Simulation summary

Task: estimate the r2SCAN+rVV10 result for BaPt2Al2 (space group #129).
Answer: width of the hyperbolic range of photon energy 0.00 eV, chroma C* 8, lightness L* 83, redness a* 0.00, yellowness b* 8 and least plasma energy over polarisations 3.11 eV

Q: What does DFT (r2SCAN) give for Li2ZnIn2 (space group #83)?
A: The width of the hyperbolic range of photon energy is 0.00 eV, the chroma C* is 0.00, the lightness L* is 93, the redness a* is 0.00, the yellowness b* is 0.00 and the least plasma energy over polarisations is 6.91 eV.

Task: estimate the DFT (r2SCAN) result for Li2InGe (space group #225).
Answer: width of the hyperbolic range of photon energy 0.00 eV, chroma C* 1, lightness L* 94, redness a* -1, yellowness b* 1 and least plasma energy over polarisations 7.37 eV

Task: estimate the r2SCAN+rVV10 result for YAsS (space group Pnma).
Answer: width of the hyperbolic range of photon energy 0.00 eV, chroma C* 11, lightness L* 73, redness a* 1, yellowness b* 11 and share of sunlight that a flat surface absorbs 53 %

Task: estimate the DFT (r2SCAN) result for YZn5 (space group #191).
Answer: width of the hyperbolic range of photon energy 0.00 eV, chroma C* 1, lightness L* 79, redness a* -1, yellowness b* 0.00 and least plasma energy over polarisations 5.11 eV

Q: What does DFT (r2SCAN) give for Y2CuAl (space group #225)?
A: The width of the hyperbolic range of photon energy is 0.00 eV, the chroma C* is 3, the lightness L* is 74, the redness a* is 3, the yellowness b* is 1 and the least plasma energy over polarisations is 3.07 eV.

Task: estimate the DFT (r2SCAN) result for YIrP (space group #198).
Answer: width of the hyperbolic range of photon energy 0.00 eV, chroma C* 3, lightness L* 76, redness a* -1, yellowness b* -3 and share of sunlight that a flat surface absorbs 50 %

Q: What does r2SCAN+rVV10 give for Ca2NiIrN2 (space group I4/mmm)?
A: The width of the hyperbolic range of photon energy is 0.28 eV, the chroma C* is 2, the lightness L* is 76, the redness a* is -2, the yellowness b* is 1 and the least plasma energy over polarisations is 1.99 eV.

Task: estimate the DFT (r2SCAN) result for Sc2InC MAX phase.
Answer: width of the hyperbolic range of photon energy 0.33 eV, chroma C* 9, lightness L* 75, redness a* 0.00, yellowness b* 9 and least plasma energy over polarisations 0.66 eV

Q: What does r2SCAN+rVV10 give for Zr4CoP (space group P4/mcc)?
A: The width of the hyperbolic range of photon energy is 0.00 eV, the chroma C* is 3, the lightness L* is 79, the redness a* is 0.00, the yellowness b* is 3 and the least plasma energy over polarisations is 2.34 eV.

Task: estimate the DFT (r2SCAN) result for Li8AlN (space group P3m1).
Answer: width of the hyperbolic range of photon energy 0.00 eV, chroma C* 12, lightness L* 91, redness a* 5, yellowness b* 11 and least plasma energy over polarisations 3.96 eV

Q: What does DFT (r2SCAN) give for ScTiPt2 (space group Fm-3m)?
A: The width of the hyperbolic range of photon energy is 0.00 eV, the chroma C* is 39, the lightness L* is 76, the redness a* is 13, the yellowness b* is 37 and the least plasma energy over polarisations is 5.84 eV.

Task: estimate the r2SCAN+rVV10 result for SrIn2 (space group #194).
Answer: width of the hyperbolic range of photon energy 0.00 eV, chroma C* 5, lightness L* 86, redness a* 0.00, yellowness b* 5 and least plasma energy over polarisations 1.20 eV

Task: estimate the DFT (r2SCAN) result for LiPt2Ga (space group Fm-3m).
Answer: width of the hyperbolic range of photon energy 0.00 eV, chroma C* 5, lightness L* 81, redness a* 0.00, yellowness b* 5 and least plasma energy over polarisations 6.73 eV

Task: estimate the DFT (r2SCAN) result for ScRh6Ir (space group #225).
Answer: width of the hyperbolic range of photon energy 0.00 eV, chroma C* 7, lightness L* 91, redness a* -2, yellowness b* 7 and least plasma energy over polarisations 7.14 eV

Q: What does DFT (r2SCAN) give for Mg3Au2 (space group #127)?
A: The width of the hyperbolic range of photon energy is 0.00 eV, the chroma C* is 3, the lightness L* is 94, the redness a* is 1, the yellowness b* is 3 and the least plasma energy over polarisations is 6.64 eV.

Q: What does DFT (r2SCAN) give for Sr2Mg2Hg (space group #139)?
A: The width of the hyperbolic range of photon energy is 0.00 eV, the chroma C* is 2, the lightness L* is 89, the redness a* is 1, the yellowness b* is -1 and the least plasma energy over polarisations is 4.70 eV.

Task: estimate the r2SCAN+rVV10 result for SrPt3P (space group #129).
Answer: width of the hyperbolic range of photon energy 0.00 eV, chroma C* 3, lightness L* 79, redness a* -3, yellowness b* 2 and least plasma energy over polarisations 3.46 eV

Q: What does DFT (r2SCAN) give for Ta2W (space group #139)?
A: The width of the hyperbolic range of photon energy is 0.00 eV, the chroma C* is 1, the lightness L* is 76, the redness a* is 1, the yellowness b* is 1 and the least plasma energy over polarisations is 5.94 eV.

Q: What does DFT (r2SCAN) give for Bi4SiTe5 (space group I4/m)?
A: The width of the hyperbolic range of photon energy is 0.00 eV, the chroma C* is 2, the lightness L* is 90, the redness a* is 1, the yellowness b* is -1 and the least plasma energy over polarisations is 7.36 eV.

Q: What does DFT (r2SCAN) give for LiMg2Ru (space group Fm-3m)?
A: The width of the hyperbolic range of photon energy is 0.00 eV, the chroma C* is 6, the lightness L* is 78, the redness a* is 6, the yellowness b* is 1 and the least plasma energy over polarisations is 4.55 eV.

Q: What does DFT (r2SCAN) give for Li2PtCd (space group #216)?
A: The width of the hyperbolic range of photon energy is 0.00 eV, the chroma C* is 9, the lightness L* is 85, the redness a* is 5, the yellowness b* is 8 and the least plasma energy over polarisations is 6.16 eV.

Q: What does r2SCAN+rVV10 give for BaPd2P4 (space group #139)?
A: The width of the hyperbolic range of photon energy is 0.00 eV, the chroma C* is 11, the lightness L* is 68, the redness a* is -2, the yellowness b* is 11 and the least plasma energy over polarisations is 2.62 eV.

Q: What does DFT (r2SCAN) give for CaGeB (space group #187)?
A: The width of the hyperbolic range of photon energy is 0.11 eV, the chroma C* is 5, the lightness L* is 55, the redness a* is 2, the yellowness b* is -4 and the least plasma energy over polarisations is 4.05 eV.